Calculated properties

formula & space group & case & theory & remark & result \\
\hline
LaPd2Ga2 & P4/nmm & r2SCAN structure & PBEsol & a lower, magnetic state may exist & G/A (ballistic) across (001) 0.298 ×10¹⁵ S/m²; G/A (ballistic) across (100) 0.696 ×10¹⁵ S/m²; G/A (ballistic) across (110) 0.667 ×10¹⁵ S/m²; G/A (ballistic) across (101) 0.656 ×10¹⁵ S/m²; G/A (ballistic) across (111) 0.645 ×10¹⁵ S/m² \\
MgO & Fm-3m, #225 & lattice O atom given an initial recoil energy, bonded to 6 Mg, 184-atom cell at 0 K, kicked along [-0.73 -0.14 -1], 37° from pointing at a bonded neighbour, on a line that passes 0.6 Å from the O atom 2.9 Å ahead, one trajectory after a recoil of 27.1 eV & r²SCAN molecular dynamics & - & PE at 28.47 fs, referenced to the perfect lattice 17.95 eV; PE at 42.75 fs, referenced to the perfect lattice 20.08 eV; PE at 63.63 fs, referenced to the perfect lattice 20.54 eV; PE at 93.4 fs, referenced to the perfect lattice 17.64 eV; PE at 138.93 fs, referenced to the perfect lattice 16.56 eV \\
Y/Ta co-substituted anatase TiO2 with 1 Y and 1 Ta on the Ti sublattice per 16 f.u. & - & lowest arrangement found, stress-free, space group P1, the ideal anatase cell's axes a ≤ b & PBEsol on r²SCAN+rVV10 geometries & not checked against measurements & mean Born effective charge Z*aa of Ta 7.34 e; average Ta Born charge Z* parallel to b 7.01 e; mean tantalum Born dynamical charge along c 6.95 e; mean Born effective charge Z*aa of O -3.12 e; average O Born charge Z* parallel to b -3.14 e; mean oxygen Born dynamical charge along c -2.75 e \\
amorphous hydrogenated silicon carbonitride (a-SiCN:H) containing 39 at.% hydrogen (Si36N22C28H54 model) & - & reaction Si-CH3 + H2 → Si-H + CH4 of one molecule with one Si-CH3 bond, at the bond with the lowest transition state found & r²SCAN on r²SCAN+rVV10 geometries & barely checked against measurements; the glass is a bond-switching model; probably about 0.2 eV too low, to judge by coupled cluster on molecules & reaction barrier measured from the molecule's most stable state beside the bond 2.66 eV \\